First-principles data

DFT (PBEsol) predicts that BaAl2HfO6 (space group R32) has a theoretical smallest valence-to-conduction band gap at the same k-point of 3.072 eV.